Calculated properties

At the PBEsol level, LuGa3SiGe3O14 [C2/m] (remark: doubtful: the cell and its end members may not have kept one structure) shows a ΔE_mix vs. R-3m Lu4SiGe3O14 and R-3m Ga4SiGe3O14 of -0.156 meV/atom. At the AM05 level, Lu2Ga2SiGe3O14 [C2/m] (remark: doubtful: it includes the strain energy of another functional's geometry) shows a ΔE_mix vs. R-3m Lu4SiGe3O14 and R-3m Ga4SiGe3O14 of -1.825 meV/atom. At the PBEsol level, Lu3GaSiGe3O14 [C2/m] (remark: doubtful: the cell and its end members may not have kept one structure) shows a ΔE_mix vs. R-3m Lu4SiGe3O14 and R-3m Ga4SiGe3O14 of -8.393 meV/atom.